Computed values

| formula | theory | d_TS(ad–Al), shortest, lowest-barrier hop [Å] | height above the topmost atom of the clean surface at the saddle point of the lowest-barrier hop [Å] | Bader charge at the saddle point for the most favorable hop [e] | unsigned Hirshfeld spin moment of the adatom in the transition state for the easiest hop [μ_B] |
|---|---|---|---|---|---|
| isolated Ge adatom on Al(110) | r²SCAN+rVV10 | 2.48 | 1.28 | -1.30 | 0.00 |